Task: estimate the rev-vdW-DF2 result for the O$_{2}$* → 2 O* step over Rh(211) with ethylcyclopentadienyl (EtCp) preadsorbed at 1.7 ligands/nm² (1.78 nm² cell) (remark: this method missed its lab check on clean surfaces' barriers; it may split as it lands).
Answer: activation energy from the adsorbed reactant 0.16 eV

Q: What does RPBE//rev-vdW-DF2 give for CH2CH2C(O)CHCCCH(ads) → CH2CH2CO(ads) + CHCCCH(ads) on Ir(100) (remark: close to its periodic image, so may depend on the cell's size; the barrier may be too low, as DFT didn't follow the whole path)?
A: The activation energy from the adsorbed reactant is 0.71 eV.

Task: estimate the RPBE//rev-vdW-DF2 result for the transfer of one oxygen atom from HCOOH* to the surface, leaving CHOH*, on Ru(0001) initially covered with 1.9 Cp rings/nm² (1.59 nm² cell).
Answer: activation energy from the adsorbed reactant 0.98 eV

Task: estimate the r2SCAN+rVV10//rev-vdW-DF2 result for the elementary step CH$_{3}$CH$_{2}$OH* → CH$_{2}$CH$_{2}$OH* + H* on (CH$_{3}$)$_{3}$CN-covered Mo(110) with 2.9 preadsorbed (CH$_{3}$)$_{3}$CN per nm² (1.75 nm² cell) (remark: the same calculation in rev-vdW-DF2 missed its lab check on clean surfaces' barriers).
Answer: activation energy from the adsorbed reactant 1.00 eV, E$_{a}$ of the reverse step, with the products adsorbed apart as the reference 1.50 eV and E$_{a}$,app (from the gas-phase reactant) 0.25 eV

Q: What does RPBE//rev-vdW-DF2 give for the reaction iPr-amd* → CH3CH(CH3)NCCH3* + CH3CH(CH3)N* on Ni/Si-terminated NiSi(010) (axes b < a < c) (iPr-amd: N,N'-diisopropylacetamidinate) (remark: may include a sideways shift of the top layer, which this method favours)?
A: The activation energy from the adsorbed reactant is 0.94 eV.

Q: What does optB88-vdW//rev-vdW-DF2 give for CH$_{3}$CH(CH$_{2}$)NCCH$_{3}$(a) → CH$_{3}$C(CH$_{2}$)NCCH$_{3}$(a) + H(a) on CoSi$_{2}$(110)-Co/Si (remark: the same calculation in rev-vdW-DF2 missed its lab check)?
A: The activation energy from the adsorbed reactant is 0.98 eV.

Task: estimate the RPBE//rev-vdW-DF2 result for the reaction Al(N(CH3)2)3* → Al(N(CH3)2)2* + N(CH3)2* on Al/Cu-terminated η2-CuAl(001) (axes b < c < a).
Answer: activation energy from the adsorbed reactant 0.78 eV and E$_{a}$,app (from the gas-phase reactant) -0.56 eV

Q: What does RPBE//rev-vdW-DF2 give for the reaction Cu(acac)* → Cu(CH3C(O)CHC(CH2)O)* + H* on Al/Cu-terminated θ-CuAl2(101) (acac: acetylacetonate)?
A: The activation energy from the adsorbed reactant is 1.57 eV.